Calculated properties

[r2SCAN, without spin-orbit coupling, over all directions] 8H-SiC (P63mc): mean electron mass = 0.37 m_e; vs experiment: SiC (α, P63mc): electron mass 0.62 m_e (weighted average over directions)